First-principles data

According to r2SCAN+U, a randomly mixed alloy of Zn0.25Fe0.75Cr2O4 [Fd-3m] has a mean sizes of spin moments in atomic spheres (Fe) of 3.32 μB and a mean sizes of spin moments in atomic spheres (Cr) of 2.46 μB. At the r2SCAN meta-GGA level, the (010) surface of ZnBeS2 [Pna21] (ending in S over ZnBe) shows an empty surface states below conduction bottom of 0.12 eV and a tensile surface stress averaged over directions of 0.2 N/m.